DFT results

We ran rev-vdW-DF2 on surface-bound CN on the mixed N/Ti-terminated (100) plane of TiN (1.07 nm² of surface per periodic cell) and found that its work function Φ at 6.5 nm⁻² is 7.04 eV, its mean net charge per adsorbate from Bader analysis, coverage 6.5 per nm² is -0.62 e, its work function Φ at 8.4 nm⁻² is 7.90 eV, its mean net charge per adsorbate from Bader analysis, coverage 8.4 per nm² is -0.57 e, its work function Φ at 10.2 nm⁻² is 8.69 eV and its mean net charge per adsorbate from Bader analysis, coverage 10.2 per nm² is -0.51 e. When an unsupported (101̄0) film with a thickness of 0.7 nm, made of Ru [P6₃/mmc] (atomic layers: 6, termination: Ru on both faces, cut 0.78 Å above the adjacent layer, top-face adsorbate: ordered H, 8.7 at./nm²) is calculated with RPBE on rescaled r2SCAN geometries (remark: this method missed its lab check on elements' work functions), the average work function of the top and bottom surfaces is 4.98 eV. When an unsupported (101̄0) film with a thickness of 0.56 nm, made of MoP (molybdenum phosphide) [P6̄m2] (asymmetric slab of 4 atomic layers, P-terminated top surface) is calculated with DFT-r2SCAN (remark: this method missed its lab check on elements' work functions), the average work function of the top and bottom surfaces is 4.79 eV. We ran RPBE on rescaled r2SCAN geometries on an unsupported (111) film with a thickness of 1.15 nm, made of Al [Fm3̄m] (5 layers of atoms, upper face decorated with ordered oxygen adatoms at an areal density of 7.3 nm⁻²) (remark: this method missed its lab check on elements' work functions) and found that its average work function of the top and bottom surfaces is 4.11 eV.